r²SCAN predicts that Sc6As2S (C2/m) has a maximum spin moment within an atomic sphere of 0.25 Bohr magnetons. r²SCAN predicts that Hf4CoPt (I422) has a maximum spin moment within an atomic sphere of 0.93 Bohr magnetons.